Simulation summary

β-GaSe (P6_3/mmc), C atom occupying a Ga lattice site, 1 in every 16 substituted | SevenNet-0 (machine-learned potential) (remark: doubtful: it includes the strain energy of another functional's geometry) | energy of substitution: 4.2 eV
Zr2CSe (R-3m), Hf atom occupying a Zr lattice site, 1 in every 14 substituted | PET-OMAD-S (machine-learned potential) | energy of substitution: 0.2 eV
SnSiGe2 (P3m1), Ga atom occupying a Sn lattice site, 1 in every 9 substituted | DFT (LDA) (remark: doubtful) | energy of substitution: -0.2 eV
ScSi2TaO8 (I-4m2), Sb substituting for Si (site 1 of 2), 1 in 6 | DFT (LDA) (remark: doubtful: it includes the strain energy of another functional's geometry) | energy of substitution: 7.8 eV
WMoSe4 (P-6m2), Nb atom occupying a Mo lattice site, 1 in every 4 substituted | PET-OMat-S+D3(BJ) (machine-learned potential) | energy of substitution: -0.6 eV
Si5C3 (Pm), As substituting for Si (site 4 of 5), 1 in 20 | DFT-PBEsol | energy of substitution: 0.7 eV
IrPtSi2 (P2_1/m), Ag atom occupying an Ir lattice site, 1 in every 8 substituted | SevenNet-0 (machine-learned potential) | energy of substitution: 1.7 eV
Li2MgSi (P-43m), Zn substituting for Li (site 1 of 3), 1 in 16 | WC (remark: doubtful: it includes the strain energy of another functional's geometry) | energy of substitution: 0.8 eV
half-Heusler MnCoSb (F-43m), Ni atom occupying a Co lattice site, 1 in every 8 substituted | MACE-MPA-0 (machine-learned potential) | energy of substitution: -0.4 eV
AlBN2 (P3m1), Mg atom occupying an Al lattice site, 1 in every 9 substituted | MACE-MPA-0 (machine-learned potential) | energy of substitution: 1.7 eV
YRu3AlSi (P-6m2), Lu substituting for Y, 1 in 6 | PET-OMAD-S (machine-learned potential) | energy of substitution: 0.4 eV
Pt5PdSi3 (C2), Ni atom occupying a Pd lattice site, 1 in every 4 substituted | DFT-r2SCAN (remark: doubtful: it includes the strain energy of another functional's geometry) | energy of substitution: 0.4 eV
MgCd2ZnO4 (P3m1), In atom occupying a Cd lattice site (site 1 of 2), 1 in every 8 substituted | DFT-PBEsol | energy of substitution: -1.0 eV
CSiO4 (I4_1md), P atom occupying an O lattice site (1-fold site), 1 in every 16 substituted | SevenNet-0 (machine-learned potential) | energy of substitution: 4.8 eV
Si3As4 (P-43m), S atom occupying an As lattice site, 1 in every 16 substituted | DFT (LDA) | energy of substitution: -0.2 eV
MgZnO2 (R-3m), Al atom occupying a Zn lattice site, 1 in every 8 substituted | DFT-PBEsol | energy of substitution: -1.6 eV
cristobalite-type GeO2 (P4_12_12), N atom occupying an O lattice site, 1 in every 16 substituted | RPBE (remark: doubtful: it includes the strain energy of another functional's geometry) | energy of substitution: 4.5 eV
HfZrTaSe6, I atom occupying a Se lattice site (next to 2 Ta and 1 Zr) in a sheet, 1 in every 18 substituted | DFT-r2SCAN (remark: doubtful: it includes the strain energy of another functional's geometry) | energy of substitution: 0.2 eV
A15 Nb3Al (Pm-3n), W substituting for Nb, 1 in 24 | MACE-MPA-0 (machine-learned potential) | energy of substitution: 0.1 eV
TaSe2, Bi atom occupying a Se lattice site in a sheet, 1 in every 24 substituted | DFT-PBE | energy of substitution: 1.8 eV
Sr2ZrTiO6 (I4/m), Cl atom occupying an O lattice site (6-fold site), 1 in every 24 substituted | DFT-PBE | energy of substitution: 3.7 eV
ZrSn2SSe5 (P3m1), Al atom occupying a Sn lattice site (site 2 of 2), 1 in every 8 substituted | r2SCAN+rVV10 (remark: doubtful: it includes the strain energy of another functional's geometry) | energy of substitution: -0.3 eV
TiMo3Al2C2 (P3m1), P substituting for C (next to 3 Mo and 3 Ti), 1 in 8 | DFT-PBEsol | energy of substitution: 1.5 eV
MoRu (P-6m2), W atom occupying a Mo lattice site, 1 in every 18 substituted | rev-vdW-DF2 (remark: doubtful: it includes the strain energy of another functional's geometry) | energy of substitution: 0.0 eV